Calculated properties

GeSi4C5 in I-4, tetragonal by DFT (LDA) => directional harmonic mean hole mass ⟨1/m_h*⟩⁻¹ 0.477 m0
ZnIn3SbTe4 in P1, triclinic by DFT-PBEsol => directional harmonic mean hole mass ⟨1/m_h*⟩⁻¹ 0.161 m0
Mg2Hg2SSe3 in P3m1 by DFT-r2SCAN => directional harmonic mean hole mass ⟨1/m_h*⟩⁻¹ 0.281 m0
KRbAl2O4 in I-4, tetragonal by DFT (LDA) => directional harmonic mean hole mass ⟨1/m_h*⟩⁻¹ 1.897 m0
MgCd2STe2 in C2 by TASK => directional harmonic mean hole mass ⟨1/m_h*⟩⁻¹ 0.504 m0
BaTiAs2O8 in P-3 by rMS-RPBEl (remark: doubtful) => directional harmonic mean hole mass ⟨1/m_h*⟩⁻¹ 1.962 m0
Mo3WO12 in P4, tetragonal by r2SCAN+rVV10 => directional harmonic mean hole mass ⟨1/m_h*⟩⁻¹ 1.115 m0
Hg2C2P3N in P21 by r2SCAN+rVV10 => directional harmonic mean hole mass ⟨1/m_h*⟩⁻¹ 0.417 m0, maximum zone-centre phonon frequency ω_max of the modelled cell 2138 cm⁻¹